Computed values

Task: estimate the r²SCAN+rVV10 result for the etch step (*O)2ZrF2 + HCl(g) → (*O)ZrClF2···*OH (HCl adding across the Zr-O back bond; once the site has reacted with 1 HF; Zr in place of the reacting Si atom; the site also has a dative bond to *OH) on α-cristobalite SiO2(101) with 4.9 single silanols per nm² (1.63 nm² cell) (remark: charges from the smooth valence density).
Answer: combined Bader charge at the saddle point of the atoms originally in the gas phase -0.05 e and total Bader charge Q of the gas-derived atoms in the adsorbed-product structure 0.00 e